{"formula": "amorphous HfO2 surface bearing 6.7 OH groups per nm²", "case": "HfI4 adsorbed on a full inhibitor layer of butylphosphonic acid (bound by BuPO3H2 + OH* → PC4H10O3* + H2O; 3.3 per nm²), supercell area 1.19 nm², p_gas = 10 Pa", "xc": "transition-state theory on rev-vdW-DF2//r²SCAN+rVV10", "remark": "not checked against measurements; one patch of a glass that a learned potential made; with estimated vibrations", "log10 θ_eq of the intact molecule at 250 °C, neglecting reactions": -9.8}
{"formula": "bare TiN(100) slab", "case": "RuO4 adsorbed on a full inhibitor layer of ethanethiol (bound by EtSH → C2H5S* + ½ H2; 5.0 per nm²), supercell area 1.78 nm², p_gas = 10 Pa", "xc": "transition-state theory on optB88-vdW//r²SCAN+rVV10", "remark": "not checked against measurements; the adsorbed precursor is ionized, so this holds only at about one per cell; with estimated vibrations", "log10 θ_eq of the intact molecule at 250 °C, neglecting reactions": -5.2}
{"formula": "bare Cu(110)", "case": "tetrakis(dimethylamido)hafnium adsorbed on a full inhibitor layer of butanethiol (bound by BuSH → C4H9S* + ½ H2; 5.6 per nm²), 1.08 nm² cell, gas at 10 Pa", "xc": "transition-state theory on r²SCAN+rVV10", "remark": "not checked against measurements; with estimated vibrations", "log10 θ_eq of the intact molecule at 250 °C, neglecting reactions": -10.9}
{"formula": "clean Ru(0001)", "case": "NH3 adsorbed on a full inhibitor layer of (dimethylamino)trimethylsilane (bound by SiMe3(NMe2) → SiC5H14N* + ½ H2; 1.9 per nm²), supercell area 1.57 nm², p_gas = 10 Pa", "xc": "transition-state theory on r²SCAN+rVV10", "remark": "this method missed its lab check on layers' densities and losses", "log10 θ_eq of the intact molecule at 250 °C, neglecting reactions": -4.8}
{"formula": "clean W(110)", "case": "MoCl5 adsorbed on a full inhibitor layer of iodoethane (bound by EtI → C2H4* + I* + ½ H2; 2.7 per nm²), less one molecule per cell,, supercell area 1.48 nm², p_gas = 10 Pa", "xc": "transition-state theory on rev-vdW-DF2//r²SCAN+rVV10", "remark": "not checked against measurements; the inhibitors move aside, over an unknown barrier; the reference layer relaxed to a lower form; with estimated vibrations", "log10 θ_eq of the intact molecule at 400 °C, neglecting reactions": 0.0}
{"formula": "amorphous Al2O3 surface bearing 7.2 OH groups per nm²", "case": "tetrakis(dimethylamido)hafnium adsorbed on a full inhibitor layer of acetic acid (bound by AcOH + OH* → C2H3O2* + H2O; 5.4 per nm²), less one molecule per cell,, supercell area 1.11 nm², p_gas = 10 Pa", "xc": "transition-state theory on optB88-vdW//r²SCAN+rVV10", "remark": "not checked against measurements; one patch of a glass that a learned potential made; the reference layer relaxed to a lower form; the slab has a lower form; with estimated vibrations", "log10 θ_eq of the intact molecule at 250 °C, neglecting reactions": -8.1}
{"formula": "amorphous Si3N4 with 4.3 NH2 and 4.3 NH per 100 Å² of surface", "case": "HfCl4 adsorbed on a full inhibitor layer of trichloro(propyl)silane (bound by Si(nPr)Cl3 + H* → SiC3H7Cl2* + HCl; 2.6 per nm²), less one molecule per cell,, supercell area 1.16 nm², p_gas = 10 Pa", "xc": "transition-state theory on r²SCAN+rVV10", "remark": "not checked against measurements; one patch of a glass that a learned potential made; the slab has a lower form; with estimated vibrations", "log10 θ_eq of the intact molecule at 250 °C, neglecting reactions": -9.5}
{"formula": "methyl-functionalized amorphous SiO2 (model of SiOCH) with 2.8 Si-CH3/nm² and 1.4 OH/nm²", "case": "RuO4 adsorbed on a full inhibitor layer of butanoic acid (bound by nPrCOOH + OH* → C4H7O2* + H2O; 0.7 per nm²), supercell area 1.45 nm², p_gas = 10 Pa", "xc": "transition-state theory on HSE06-D3(BJ)//r²SCAN+rVV10", "remark": "not checked against measurements; one patch of a glass that a learned potential made; the slab may have a lower form; with estimated vibrations", "log10 θ_eq of the intact molecule at 250 °C, neglecting reactions": -7.7}